First-principles data

LuNaTe₂ (R-3m) was studied in r2SCAN+rVV10 shifted to the HSE06 gap, where its refractive index at 589 nm (across c) equals 2.92 and its refractive index at 589 nm (along c) equals 2.65.